Simulation summary

InGaZnO4 in a low-density amorphous state at 4.75 g/cm³, O atom (bonded to 2 In and 2 Zn at 1.99 to 2.24 Å), non-defective cell, melt-quench realization 7 by LAK on r²SCAN geometries (remark: such values missed their lab check; a learned potential made the glass; the sign means little, as η is near 1) -> quadrupole coupling C_Q of ¹⁷O 1.28 MHz